Calculated properties

Crystal & Case & Functional & Result \\
\hline
aqueous-phase [NbO(H$_{3}$SiO$_{4}$)(OH)$_{2}$(H$_{2}$O)$_{2}$] & distorted octahedral, singlet, ligand bound by 1 O, protonated at O ×3; ligand, in any protonation state: silicate & ωB97M-V/SMD//B3LYP-D4 with no outer waters & Nb IAO atomic charge 1.82 e; total IAO charge on coordinated H$_{3}$SiO$_{4}$ -0.46 e; mean IAO charge of the hydroxo ligands -0.44 e; average net charge per water ligand from IAO population analysis 0.10 e; intrinsic atomic orbital (IAO) partial charge of the oxo ligand -0.69 e; IAO partial charge of the most positively charged hydrogen atom 0.433 e \\
[NbO(C$_{2}$O$_{4}$)(OH)$_{2}$(H$_{2}$O)]⁻(aq) & distorted octahedral, singlet, ligand bound by 2 carboxyl O; ligand, in any protonation state: oxalate & ωB97M-V/SMD//B3LYP-D4 with no outer waters & Nb IAO atomic charge 1.81 e; intrinsic atomic orbital charge on the oxalate ligand -1.39 e; OH2 ligand group charge from intrinsic atomic orbital analysis 0.11 e; mean IAO charge of the hydroxo ligands -0.43 e; intrinsic atomic orbital (IAO) partial charge of the oxo ligand -0.68 e; IAO partial charge of the most positively charged hydrogen atom 0.430 e \\
aqueous-phase [NbO(C$_{2}$O$_{4}$)(OH)(H$_{2}$O)$_{2}$] & distorted octahedral, singlet, ligand bound by 2 carboxyl O; ligand, in any protonation state: oxalate & ωB97M-V/SMD//B3LYP-D4 with no outer waters & Nb IAO atomic charge 1.85 e; intrinsic atomic orbital charge on the oxalate ligand -1.27 e; average net charge per water ligand from IAO population analysis 0.20 e; intrinsic atomic orbital (IAO) charge of the hydroxo ligand -0.36 e; intrinsic atomic orbital (IAO) partial charge of the oxo ligand -0.62 e; IAO partial charge of the most positively charged hydrogen atom 0.460 e \\
aqueous-phase [NbF$_{5}$(H$_{2}$O)$_{2}$] & pentagonal bipyramidal, S = 0 & ωB97M-V/SMD//B3LYP-D4 with no outer waters & Nb IAO atomic charge 2.15 e; IAO charge per coordinated F (avg.) -0.52 e; average net charge per water ligand from IAO population analysis 0.22 e; IAO partial charge of the most positively charged hydrogen atom 0.447 e \\
aqueous-phase [NbOF$_{2}$(OH)(H$_{2}$O)$_{2}$] & distorted octahedral structure, 2S + 1 = 1 & ωB97M-V/SMD//B3LYP-D4 with no outer waters & Nb IAO atomic charge 1.91 e; IAO charge per coordinated F (avg.) -0.57 e; average net charge per water ligand from IAO population analysis 0.15 e; intrinsic atomic orbital (IAO) charge of the hydroxo ligand -0.38 e; intrinsic atomic orbital (IAO) partial charge of the oxo ligand -0.68 e; IAO partial charge of the most positively charged hydrogen atom 0.443 e \\
aqueous [NbO(C2H4NO2)(OH)3]⁻ & distorted octahedral, singlet, ligand bound by 1 amine N and 1 carboxyl O; ligand, in any protonation state: glycinate & ωB97M-V/SMD//B3LYP-D4 with no outer waters & Nb IAO atomic charge 1.79 e; intrinsic atomic orbital charge on the glycinate ligand -0.56 e; mean IAO charge of the hydroxo ligands -0.50 e; intrinsic atomic orbital (IAO) partial charge of the oxo ligand -0.74 e; IAO partial charge of the most positively charged hydrogen atom 0.400 e \\
aqueous-phase [NbOF(OH)$_{2}$(H$_{2}$O)$_{2}$] & distorted octahedral structure, 2S + 1 = 1 & ωB97M-V/SMD//B3LYP-D4 with no outer waters & Nb IAO atomic charge 1.86 e; q$_{IAO}$(F ligand) -0.59 e; mean IAO charge of the hydroxo ligands -0.43 e; intrinsic atomic orbital (IAO) partial charge of the oxo ligand -0.69 e; average net charge per water ligand from IAO population analysis 0.14 e; IAO partial charge of the most positively charged hydrogen atom 0.439 e \\
aqueous [Nb(C6H6O7)(OH)3] & distorted octahedral, singlet, ligand bound by 1 alcohol O and 2 carboxyl O, protonated at carboxyl O ×2; ligand, in any protonation state: citrate & ωB97M-V/SMD//B3LYP-D4 with no outer waters & Nb IAO atomic charge 1.91 e; intrinsic atomic orbital charge on the citrate ligand -0.96 e; mean IAO charge of the hydroxo ligands -0.32 e; IAO partial charge of the most positively charged hydrogen atom 0.442 e \\